Computed values

TiFeRhSn (space group F-43m); r2SCAN; wavelength of the reflectance dip: 610 nm; R at the reflectance dip: 45 %
PdRh$_{2}$S$_{4}$ (space group No. 227); r2SCAN; wavelength of the reflectance dip: 520 nm; R at the reflectance dip: 40 %
BaIrAgGe (space group No. 129); r2SCAN; wavelength of the reflectance dip: 420 nm; R at the reflectance dip: 30 %
LaTa$_{2}$Ir$_{2}$ (space group No. 139); r2SCAN; wavelength of the reflectance dip: 400 nm; R at the reflectance dip: 38 %